First-principles data

crystal; space group; case; method; remark; work function [eV]
InZr₅; Cmmm; (010) slab, 20.4 Å thin film; r2SCAN; -; 3.86
CScSnZr; P6̄m2; (112̄0) slab, 5.0 Å thin film; HSE06; -; 3.18
CaRhSb2; P4/nmm; (100) surface, 10.8 Å film; HSE06; doubtful; 4.12
AgNiSc₂; P4/mmm; (110) slab, 9.0 Å thin film; BEEF-vdW; -; 3.53
RhZn2Ga; P63/mmc; (0001) surface, 11.9 Å film; r2SCAN; doubtful; 4.24
ordered Mg₀.₈Zn₀.₂Ag; P4/mmm; (110) slab, 9.2 Å thin film; PBEsol; -; 4.15
C₄MoTi₂Zr; R3m; (112̄0) slab, 4.7 Å thin film; r²SCAN+D3(BJ); -; 3.94
Al₂Ni₃; Fdd2; (100) slab, 6.3 Å thin film; r²SCAN+rVV10; doubtful: the cells may differ in a second way, such as a distortion that only some of them made, so their differences needn't come from the stated change; 4.87